formula & symmetry & system & functional & remark & result \\
\hline
reaction of CuI with HCOOH to form Cu(HCOO) and HI in the gas phase & - & - & PW6B95-D3(BJ)//ωB97X-D3(BJ) & the same calculation in ωB97M-V missed its lab check on transition metals' reaction enthalpies & Δ$_{r}$H(298 K) 87.2 kJ/mol \\
amorphous InGaZnO_x (In/Ga/Zn molar ratio 2/2/1) & - & O atom (neighbours Ga at 1.85 Å (which has 4 O), In at 2.09 Å (6 O), In at 2.11 Å (6 O)), non-defective cell, melt-quench realization 4, spectrum broadened by 1 eV, photon energies calibrated using the experimental ZnO peak & LAK with a full core hole on r²SCAN geometries & such values missed their lab check; a learned potential made the glass & O K-edge absorption onset at a cross section of 0.25 Mb 531.76 eV; O K-edge XAS centroid (528–548 eV) 538.53 eV; 1st peak energy in O K-XANES (of 4 peaks) 533.5 eV; O K-edge absorption peak energy (2nd of 4 peaks) 537.8 eV; O K-edge absorption peak energy (3rd of 4 peaks) 539.4 eV; photon energy of the 4th of 4 absorption maxima at the oxygen K edge 546.1 eV \\
gaseous [SrF2]2 & - & - & PBE0-D3(BJ) & - & dipole moment 11.30 D; HOMO level -7.93 eV; calculated HOMO–LUMO gap 6.20 eV; zero point energy 17.7 kJ/mol; absolute entropy at 298 K (standard state) 393 J/(mol K); harmonic frequency of the mode with the highest IR intensity 371 cm⁻¹ \\
magnesia & Fm$\bar{3}$m, #225 & O primary knock-on atom (PKA), 184-atom simulation box at 0 K, one trajectory at recoil energy 42.8 eV, 6 bonded Mg neighbours, knock-on along [0.2 -0.44 1] at 26° to the direction towards one of them, Mg atom 4.6 Å forward along the recoil axis and 0.8 Å off it & r²SCAN molecular dynamics & - & kinetic energy of the primary knock-on atom at 27.8 fs 5.99 eV; kinetic energy of the primary knock-on atom at 41.82 fs 1.07 eV; kinetic energy of the primary knock-on atom at 63.94 fs 0.19 eV; kinetic energy of the primary knock-on atom at 92.26 fs 0.62 eV; kinetic energy of the primary knock-on atom at 139.24 fs 0.78 eV; kinetic energy of the primary knock-on atom at 210.95 fs 0.26 eV \\
gaseous TaOI2 & - & name: diiodooxotantalum & ωB97X-D3(BJ) & - & zero-point vibrational energy (ZPVE) 0.110 eV \\
bare Ru(0001) & - & reaction Ru(PhEt)(Et-chd) → Ru(PhEt)* + Et-chd* (Ru(PhEt)(Et-chd) = (1-ethyl-1,4-cyclohexadiene)(ethylbenzene)ruthenium) at a full inhibitor layer of ethanol (bound by EtOH → C2H5O* + ½ H2; 5.7 per nm²), 1.57 nm² cell, gas at 10 Pa & transition-state theory on r²SCAN+rVV10 & not checked against measurements; from a constrained structure, not a true saddle; the final products' energy is unknown; the inhibitors move aside, over an unknown barrier; with estimated vibrations & log10(r$_{net}$ / s⁻¹) per site at 150 °C, competing reactions neglected -50.1; log10(r$_{net}$ / s⁻¹) per site at 250 °C, competing reactions neglected -40.6; log10(r$_{net}$ / s⁻¹) per site at 350 °C, competing reactions neglected -34.1 \\
am-Ga$_{2}$O$_{3}$ & - & O atom (neighbours Ga at 1.95 Å (which has 4 O), Ga at 1.95 Å (3 O), Ga at 1.96 Å (5 O); 2.04 Å from the defect) at an O vacancy holding one H (charge -1; as H on metal; the missing O was bonded to 3 Ga; nearest metals Ga at 1.7 Å, Ga at 1.8 Å, Ga at 2.5 Å, Ga at 3.0 Å and Ga at 3.7 Å) & LAK on r²SCAN geometries & such values missed their lab check; a learned potential made the glass; metals trap two of the electrons, and in HSE06 such forms are almost never as stable as charge +1 & nuclear quadrupole coupling constant C_Q of ¹⁷O 5.98 MHz; asymmetry parameter η of the electric field gradient tensor 0.38 \\
perovskite SrTiO$_{3}$:Al,F (1 Al_Ti + 1 F_O per 8 f.u.) & - & most stable configuration found, fully relaxed, P1 symmetry, pseudocubic a ≤ b ≤ c & DFT-PBEsol & not checked against measurements; the cell is polar, so this may be a frozen ferroelectric's response; its symmetry isn't settled; omits the quantum motion that keeps real SrTiO3 non-polar; includes local shifts around the defects & ionic polarization calculated from formal charges 11.0 μC cm⁻² \\
amorphous InGaZnO_x (In/Ga/Zn molar ratio 1/1/4) & - & O atom (bonded to 4 Zn; 2.61 Å from the defect) at interstitial H (charge -1; as H on metal; nearest metals Ga at 1.6 Å, Zn at 2.6 Å, Zn at 2.9 Å, Zn at 3.0 Å and Zn at 3.0 Å) & LAK on r²SCAN geometries & such values missed their lab check; a learned potential made the glass; usually not the lowest form at this charge; the sign means little, as η is near 1 & nuclear quadrupole coupling constant C_Q of ¹⁷O 2.69 MHz \\
theta-aluminium oxide & - & (V$_{\mathrm{Al}}$–V$_{\mathrm{O}}$) defect complex, defect charge -2, electron spin 1/2, Al site with 4 bonds to O averaging 1.77 Å plus O site with 3 bonds to Al averaging 1.83 Å, symmetry close to Cs & r²SCAN on HSE06 geometries & - & sum of Al atomic spin populations 0.65 electrons; sum of O atomic spin populations 0.35 electrons \\
Si(111), with one H on each top Si atom & - & etch step (*Si)3SiH + H2(g) → (*Si)2SiH2 + *SiH (H2 breaking the Si-Si back bond), 1.15 nm² cell & rev-vdW-DF2//r²SCAN+rVV10 & r2SCAN+rVV10 missed its lab check on barriers & reaction barrier with respect to the adsorbed reactant 2.73 eV; saddle-point energy relative to the separated reactants 2.70 eV; reverse barrier 1.84 eV \\
wurtzite AlN with Gd on 8.33% of the cation sites & - & (0001) film at +3% biaxial strain, one quasi-random Al44Gd4N48 cell & DFT (LDA) & not checked against measurements & longitudinal sound velocity v$_{33}$^D 8.90 km s⁻¹ \\
(101) surface of α-cristobalite SiO$_{2}$ with 4.9 Si–H bonds per nm² & - & reaction Si-H* + MoOCl4 → Si-Cl* + MoHOCl3, in-plane cell area 1.63 nm², pressure of the gas 10 Pa & transition-state theory on optB88-vdW//r²SCAN+rVV10 & r2SCAN+rVV10 missed its lab check on sticking probabilities & Arrhenius activation energy at 250 °C, relative to the adsorbed state 1.14 eV; log10 k$_{fwd}$ (k$_{fwd}$ in s⁻¹, adsorbed reactant) at 250 °C 1.2; log10 of the rate constant of the reverse reaction in s⁻¹ at 250 °C 0.3; log10 γ (γ = reaction probability per collision) at 250 °C -10.6 \\
isolated neutral Mn–Zn diatomic system & - & putative electronic ground state & scalar-relativistic r²SCAN & - & energy of the highest occupied orbital at an internuclear distance of 1.2 Å -3.81 eV; energy of the highest occupied orbital at an internuclear distance of 1.3 Å -3.78 eV; energy of the highest occupied orbital at an internuclear distance of 1.4 Å -3.54 eV; energy of the highest occupied orbital at an internuclear distance of 1.5 Å -3.40 eV; energy of the highest occupied orbital at an internuclear distance of 1.6 Å -4.10 eV; energy of the highest occupied orbital at an internuclear distance of 1.8 Å -3.78 eV \\
3C-SiC & F-43m & Hf on C's site, charge +2, Hf relaxed off the site, like an interstitial beside a vacancy & DFT-r2SCAN & - & off-center displacement of Hf 1.33 angstrom \\
the gas-phase dissociative ionization e⁻ + SiHMe2 → SiHMe⁺ + CH3 + 2 e⁻ & - & - & PBE0-D3(BJ)//ωB97X-D3(BJ) & not checked against measurements & thermochemical threshold at 0 K 11.05 eV \\
Ta grown pseudomorphically on Pt(111) & - & 2 monolayers & r²SCAN+rVV10 & the slab's magnetism may be an artefact & vacuum level relative to the Fermi level 5.35 eV; d$_{min}$(first layer–Pt_sub) 2.74 angstrom; mean Bader charge per first-layer atom 0.55 e; absolute Hirshfeld spin moment per atom of the top layer 0.00 μB; surface-layer d-band centre with respect to the Fermi level 1.12 eV \\
amorphous In$_{3}$GaZn$_{2}$O$_{8}$ capped with amorphous Al$_{2}$O$_{3}$ & - & added N atom (bonded to 1 H at 1.02 Å, 1 Ga at 1.91 Å, 1 Zn at 1.98 Å and 1 Al at 2.00 Å; 0.6 Å into the amorphous In3GaZn2O8 from the interface) at an O vacancy with added NH (charge 0; 1.1 Å into the amorphous In3GaZn2O8 from the interface) in a stack & PBEsol ΔSCF on HSE06 geometries & atoms' shifts narrowly missed their lab check; one small model of the interface & N 1s binding energy relative to the valence band maximum of amorphous In$_{3}$GaZn$_{2}$O$_{8}$, calibrated to one measured peak 395.76 eV \\
gaseous TeMeBr & - & name: bromo(methyl)tellurium & ωB97M-V//ωB97X-D3(BJ) & - & weight of Te-centered 5p orbitals in the relaxed anion's excess-electron orbital 65 %; weight of Br-centered 4p orbitals in the relaxed anion's excess-electron orbital 30 %; r$_{rms}$ of the extra electron's orbital in the relaxed anion 2.2 angstrom \\
R-type BN bilayer whose stacking order changes from Ab Bc to Ab Ca as one layer slides over the other & - & layers pressed together at 0.5 GPa, registry given from bottom to top, anions as capital letters & r²SCAN+rVV10 & not checked against measurements & in-plane lattice parameter a constrained to the monolayer value 2.498 angstrom; Δ(V$_{vac}$,top − V$_{vac}$,bottom) -258.7 mV; magnitude of ΔP_2D/2 on switching (out-of-plane dipole per unit area) 1.145 pC/m; energy barrier for interlayer sliding 5.17 meV per unit cell; energy barrier per unit area for interlayer sliding 0.957 meV/Å^2; interlayer shear strength 330 MPa \\
an O vacancy in a stack of orthorhombic Hf0.5Zr0.5O2 between W(001) electrodes & - & 4.1 Å from the electrode's outer plane at interface 1, in the orthorhombic Hf0.5Zr0.5O2, at a site bonded to 1 Hf + 2 Zr, 7.5×10¹³ per cm² & DFT-r2SCAN & one site in one model; only its sign was checked against measurements & change in electron barrier height, ΔΦ$_{B}$,n (positive = higher EWF) -0.01 eV \\
gas-phase dissociative ionization e⁻ + CrMe → Cr + CH3⁺ + 2 e⁻ & - & - & ωB97M-V//ωB97X-D3(BJ) & not checked against measurements & thermochemical threshold at 0 K 11.71 eV \\
system of one N atom and a single unsupported 1H-WS$_{2}$ sheet without defects & - & - & RPBE-D3(0) on r²SCAN+rVV10 geometries & r2SCAN+rVV10 missed the one such barrier measured; bonds of the sheet break open; partly strain, at r2SCAN+rVV10's lattice constant & relative energy ΔE at the permeation TS (vs. free atom) 0.46 eV; energy relative to ½ N2 (at the transition state for passing through) 5.49 eV \\
amorphous InGaZnO$_{4}$ generated with a cooling rate of 3 K/ps & - & O atom (bonded to 1 In, 2 Ga and 1 Zn; 3.70 Å from the defect) at an O vacancy (charge +2; the missing O was bonded to 3 In; nearest metals In at 1.9 Å, In at 2.3 Å, In at 2.3 Å, Ga at 3.0 Å and Ga at 3.5 Å) & LAK on r²SCAN geometries & such values missed their lab check; a learned potential made the glass & nuclear quadrupole coupling constant C_Q of ¹⁷O -1.66 MHz \\